{"compound": "SiGeO4", "space_group": "P-421m", "method": "DFT-r2SCAN", "mean electron effective mass [m_e]": 0.37}
{"compound": "Li6NbAsO8", "space_group": "P2", "system": "uniaxially strained by +3% along [010]", "method": "vdW-DF-C09", "mean electron effective mass [m_e]": 1.30}
{"compound": "LaSc4InN6", "space_group": "C2/m", "method": "DFT-PBE", "mean electron effective mass [m_e]": 0.44}
{"compound": "Ti2SiGeO8", "space_group": "Immm", "system": "+0.5% biaxial strain in the (001) plane", "method": "DFT-r2SCAN", "mean electron effective mass [m_e]": 0.74}
{"compound": "BaPbHf2O6", "space_group": "P4/mmm", "system": "at 5 GPa", "method": "DFT-PBEsol", "remark": "doubtful", "mean electron effective mass [m_e]": 0.82}
{"compound": "4H-silicon carbide", "method": "DFT-PBE", "mean electron effective mass [m_e]": 0.36, "observed": "electron mass = 0.4 m_e (4H, per valley with 3 valleys, used for Richardson constant on (0001))"}
{"compound": "α-quartz silica", "system": "-1% biaxial strain parallel to (0001)", "method": "DFT-r2SCAN", "remark": "doubtful: the differences between the cells may be largely numerical noise or rounding", "mean electron effective mass [m_e]": 0.49, "observed": "SiO2 (amorphous): electron mass = 0.5 m_e (film, tunnelling effective mass, thermally grown thin oxide, Fowler-Nordheim tunnelling)"}
{"compound": "Al4PAs3", "space_group": "Pmm2", "method": "DFT-PBE", "mean electron effective mass [m_e]": 0.31}